Calculations on Cd substituting for Sb (site 3 of 4) in Ge2Sb4SeTe7 in P1 (1 in 8) with DFT (LDA) (remark: doubtful: it includes the strain energy of another functional's geometry) yield a substitution energy of -0.2 eV. With MACE-MPA-0+D3(BJ) (machine-learned potential), we obtain for WMoS₂Se₂ in Pm (remark: without LO-TO splitting) a top optical phonon of 415 cm⁻¹. With DFT (LDA), we obtain for a 2D sheet of α-GeS (3 layers) a cleavage energy of 0.5 J/m². With revPBE, we obtain for the (0001) surface of NiSi₂ in P3̄m1 (10.6 Å film) a density of states within about 0.2 eV of the Fermi level of 0.469 states/eV per atom. Calculations on the (001) surface of Mg₂ZnSi₂ in P2/c (10.0 Å film) with DFT-PBEsol yield a density of states within about 0.2 eV of the Fermi level of 0.156 states/eV per atom. Calculations on neutral V_C (site 1 of 3) in a sheet of Pb₃Si₂C₃ (32-atom cell) with DFT-PBEsol (remark: doubtful) yield a work function of 4.2 eV. With HSE06@PBE, we obtain for a 2D sheet of AlN an ionization potential of 6.2 eV. Calculations on a neutral Ge-on-Mo antisite in MoGeSi in I4mm (27-atom cell) with DFT (LDA) yield a density of states within about 0.4 eV of the Fermi level of 0.272 states/eV per atom. With rev-vdW-DF2, we obtain for neutral V_O (site 2 of 2) in NiSnO₂Cl₂ in Pmm2 (24-atom cell) a net spin moment of the cell of 8 μB and a largest spin moment on one atom of 1.502 μB. Calculations on Zr_La (site 4 of 5) in La₅YO₉ in P3m1 (1 in 15) with vdW-DF (remark: doubtful: the moment doesn't fit the electron count, so bands are partly filled on this k-mesh) yield a net spin moment of the cell of 0.750 μB and a largest spin moment on one atom of 0.127 μB. Calculations on HfZrCl₈ in P2 with DFT-PBE (remark: doubtful: it includes the strain energy of another functional's geometry) yield an energy of mixing from HfCl4 and ZrCl4 in the P2/c structure of -0.116 meV/atom. Calculations on the (101̄0) surface of ZrTi₂N₃ in P3̄m1 (10.6 Å film) with DFT-r2SCAN yield a mean distance to the nearest neighbour of 2.055 Å, a distance between the film's outermost nuclei of 9.474 Å and a shortest distance between two atoms of 1.948 Å.